Formula	Symmetry	System	Theory	Remark	Result
glassy Ti0.3333O0.6667	-	Pt_i, site-averaged	DFT-HSE06	this method missed its lab check; a learned potential made the glass; only 2 of 6 sites gave a value	vertical transition level (+4 → +3) relative to the valence band maximum 3.02 eV; E_CBM − ε_vert(+4→+3) 1.25 eV
hexagonal Cu2V	P6/mmm	-	DFT-r2SCAN	The state that began with all its spins parallel has lost its moments, and lies 60 meV per spin above this order in r2SCAN, which is far less than parallel spins do in the model. So its spins don't follow the model, and none of these values can be relied on	antiferromagnetic ordering temperature 588 K; maximum magnon propagation speed 300 km/s; lowest spin-wave speed c_min 84 km/s
tetragonal Al5FeNi4	P4/mmm	-	r²SCAN + spin-orbit coupling	-	magnetocrystalline anisotropy coefficient 0.0010 MJ/m³; MCA energy 0.0007 meV per magnetic atom
tetragonal IrRh3Y4	P4/mmm	-	DFT-r2SCAN	-	CIELAB a* 7
zinc-blende GeSi	-	-	DFT-r2SCAN	signs depend on the cell's orientation	Pockels coefficient r41 0.09 pm/V
2H-MoS2	P63/mmc	H_i-Nb_Mo pair	DFT-HSE06	shallow levels aren't counted	stable charge state for all Fermi levels in the gap 0 e
rhombohedral Ba3S2	R-3m	-	r²SCAN+rVV10	-	ρλ along the worst axis 155 ×10⁻¹⁶ Ω m²
orthorhombic CuIrPt2	Cmmm	193Ir Mössbauer spectrum	DFT-r2SCAN	-	quadrupole splitting (QS) at the Ir site 1.03 mm/s; V_zz at the Ir nucleus 6.68 ×10²¹ V/m²; asymmetry parameter η of the Ir EFG tensor 0.14
hexagonal B2Ru3Zr	P6/mmm	-	DFT-r2SCAN	-	universal anisotropy index (5G_V/G_R + K_V/K_R − 6) 0.20
monoclinic HfZrO4(001) [ferroelectric hafnia (100)] on top of Bi12SiO20(100)	-	-	r²SCAN+rVV10 with HSE06 band edges	-	VBO (HfZrO4 − Bi12SiO20) -1.33 eV; CBO (HfZrO4 − Bi12SiO20) 1.17 eV
orthorhombic AuGa4RuY2	Amm2	197Au Mössbauer spectrum	DFT-r2SCAN	-	quadrupole splitting (QS) at the Au site 2.11 mm/s; V_zz at the Au nucleus 19.6 ×10²¹ V/m²; asymmetry parameter η of the Au EFG tensor 0.30
orthorhombic BiPd14Pt	Amm2	-	DFT-r2SCAN	-	V_zz at the Pt nucleus 11.7 ×10²¹ V/m²; asymmetry parameter η of the Pt EFG tensor 0.14; asymmetry parameter η of the Bi EFG tensor 0.11